a-GaZnO (Ga:Zn = 1:1), Ga atom (bonded to 4 O; 3.64 Å from the defect) at an O vacancy (charge +2; the missing O was bonded to 2 Ga and 1 Zn; nearest metals Zn at 1.5 Å, Ga at 2.1 Å, Ga at 2.9 Å, Zn at 3.1 Å and Ga at 3.3 Å) by LAK on r2SCAN geometries (remark: such values missed their lab check; a learned potential made the glass; includes a lasting rearrangement of the glass) -> quadrupole coupling C_Q of ⁷¹Ga -16.8 MHz